Formula	Symmetry	System	Theory	Defect formation enthalpy ΔHf [eV]
MgLaSn	P6_3/mmc, No. 194	Sn_Mg^{0} center, 36-atom simulation cell, with respect to the elemental phases	PET-MAD-S 1.6 (machine-learned potential)	-0.09
Heusler TiCu2In	Fm-3m, No. 225	Ti_In^{0} center, 32-atom simulation cell, with respect to the elemental phases	PBEsol	0.50